[HSEsol] GaPSe₂S₂ (P222, #16): calculated band gap = 2.64 eV
[r²SCAN+U] Sr₂Pb₂CuFeO₆ (Pnc2, #30): density = 7.17 g/cm³, energy above competing phases = 5 meV/atom